Q: What does DD-RSH-CAM give for a rhodium atom occupying a germanium lattice site in Ge₄SeS₃ in P-1, No. 2 (ordered alloy, host site 2i (neighbors: 2 × S, 1 × Se, ⟨d⟩ = 2.48 Å))?
A: The dNN(Rh–S) at q = +1 is 2.36 Å, the Rh dopant offset from the lattice site at q = +1 is 0.85 Å, the dNN(Rh–S) at q = 0 is 2.36 Å, the Rh dopant offset from the lattice site at q = 0 is 0.83 Å, the dNN(Rh–S) at q = -1 is 2.48 Å and the Rh dopant offset from the lattice site at q = -1 is 0.88 Å.